| compound | system | theory | remark | result |
|---|---|---|---|---|
| non-crystalline SiO₂ with 4.1 surface OH groups per square nanometer | reaction O-H* + Ti(NMe2)4 → O-Ti(NMe2)3* + HNMe2 (Ti(NMe2)4 = tetrakis(dimethylamido)titanium) at a full inhibitor layer of acetic acid (bound by AcOH + OH* → C2H3O2* + H2O; 3.4 per nm²), 1.45 nm² supercell, gas pressure 10 Pa | transition-state theory on rev-vdW-DF2//r²SCAN+rVV10 | not checked against measurements; from a constrained structure, not a true saddle; one patch of a glass that a learned potential made; the slab has a lower form; with estimated vibrations | log10(k/s⁻¹) from the adsorbed state at 250 °C -0.2 |
| gaseous ZnMe(CH2tBu) | name: methyl(neopentyl)zinc | ωB97X-D3(BJ) | - | vibrational zero-point energy 5.031 eV |
| cleavage of the B–O bond of [B(OH)₃-OSiH₃]⁻ (a cluster model for borosilicate glass) by HF₂⁻ in water | 3 extra explicit H2O, [etchant] = 1 M, dissociative mechanism | ωB97M-V/C-PCM//B3LYP-D4 | this method missed its lab check; continuum solvation is poor at so high a charge | Gibbs free energy of activation ΔG‡ at 25 °C for the greatest climb from the reactants or any previously reached minimum 38.7 kJ/mol; log₁₀(k_TST/s⁻¹) per bond (25 °C, [etchant] = 1 M) 6.0 |
| hexagonal ZnO (P63mc) in which Ti substitutes for 2.08% of the Zn (dopant concentration 8.8×10²⁰ cm⁻³) | periodically doped with neutral impurities, r2SCAN cell parameters from before doping, excluding SOC | TASK on r²SCAN geometries | not checked against measurements; the Fermi level is uncertain | E_F − E_C 1.366 eV |